First-principles data

| compound | symmetry | case | theory | remark | result |
|---|---|---|---|---|---|
| orthorhombic TiWSi4 | No. 22 | neutral missing Ti atom, pure-element reservoirs, 36-atom supercell | rev-vdW-DF2 | doubtful: it includes the strain energy of another functional's geometry | ΔEf 2.91 eV |
| hexagonal ordered Hf0.5Zr0.5N | No. 187 | - | rSCAN | doubtful: it includes the strain energy of another functional's geometry | E_f -1.98 eV/atom |
| rhombohedral HfZrCN | No. 160 | neutral Hf self-interstitial, pure-element reservoirs, 28-atom supercell | PBE | - | ΔEf 11.21 eV |
| trigonal Ga2AlSb3(11-20) slab | No. 156 | 8.6 Å thick layer | PBEsol+D3(BJ) | - | ionization potential 4.54 eV |
| Ge-I(111) slab | - | 16.3 Å layer with hydrogen surface passivation | LDA | - | E_surf with the bulk solid and H2 molecules as reference states 0.279 J/m² |
| rhombohedral ordered Mg0.5Zn0.5O | No. 166 | neutral missing Zn atom, +2.4% biaxial strain in the (0001) plane (cubic {111}), 28-atom supercell, referenced to the pure elements | PBEsol | - | ΔEf 4.86 eV |
| TiSnSSe3 | Pm | - | r2SCAN+D3(BJ) | - | atomic volume 23.6 Å^3/atom |
| rhombohedral InGaSSe | No. 160 | two-dimensional structure, 2L | PBE+D3 | doubtful | CBM depth below vacuum 4.06 eV |
| trigonal Ga6P3As2Sb | No. 156 | - | SevenNet-0 (machine-learned potential) | - | arithmetic mean of the Voigt and Reuss shear moduli 25.06 GPa; Hill-averaged Young's modulus 66.18 GPa; elastic tensor component C11 96.30 GPa; elastic tensor component C12 43.98 GPa; elastic tensor component C13 40.97 GPa; elastic tensor component C33 108.9 GPa |
| 4Hb-TaSe2 | No. 194 | - | PET-OMat-S (machine-learned potential) | doubtful: it includes the strain energy of another functional's geometry | E_f -0.78 eV/atom |
| tetragonal LaAsO4 | No. 141 | - | MACE-MPA-0 (machine-learned potential) | - | arithmetic mean of the Voigt and Reuss shear moduli 35.60 GPa; Hill-averaged Young's modulus 96.39 GPa; elastic tensor component C11 176.4 GPa; elastic tensor component C12 41.32 GPa; elastic tensor component C13 82.81 GPa; elastic tensor component C33 264.1 GPa |
| hexagonal TaSSe | No. 186 | - | PBE+D3(BJ) | - | N(E) within ~0.2 eV of EF 0.794 states/eV per atom |